First-principles data

| Crystal | Symmetry | Case | Method | Calculated widest gap near the Fermi level [eV] | Calculated gap between filled and empty levels [eV] |
|---|---|---|---|---|---|
| Ga<sub>4</sub>SeS<sub>3</sub> | Pm | - | PBEsol | 1.679 | 1.679 |
| orthorhombic silicon disulfide | - | O<sub>S</sub> center, 1 of 24 replaced | HSE06@PBE | 3.804 | 3.804 |
| K<sub>2</sub>PtC<sub>2</sub> | P-3m1 | at a (0001) biaxial strain of +2% | LDA | 0.828 | 0.828 |
| GeSi<sub>5</sub>N<sub>8</sub> | R-3m | - | LDA | 2.271 | 2.271 |